InN<sub>6</sub>Sc<sub>4</sub>Y (Pm) | HSE06 hybrid DFT | theoretical widest band gap in the vicinity of the Fermi level 1.560 eV | theoretical HOMO-LUMO gap 1.560 eV